Computed values

Calculations on a bilayer with phosphorene on top of HfS2 with r2SCAN+rVV10 with HSE06 band edges (remark: this method failed a lab check: barrier for holes) yield a valence band offset ΔEv (positive if lower in phosphorene) of -1.40 eV. Calculations on a bilayer with Bi2Te3 on top of ZrNCl with r2SCAN+rVV10 with HSE06 band edges (remark: this method failed a lab check: barrier for holes) yield a valence band offset ΔEv (positive if lower in Bi2Te3) of -1.80 eV. With r2SCAN+rVV10 with HSE06 band edges, we obtain for a bilayer with arsenene on top of HfNCl (remark: this method failed a lab check: barrier for holes) a valence band offset ΔEv (positive if lower in arsenene) of -1.83 eV. With r2SCAN+rVV10 with HSE06 band edges, we obtain for a bilayer with MoSi2N4 on top of BiITe (remark: this method failed a lab check: barrier for holes) a valence band offset ΔEv (positive if lower in MoSi2N4) of 0.228 eV.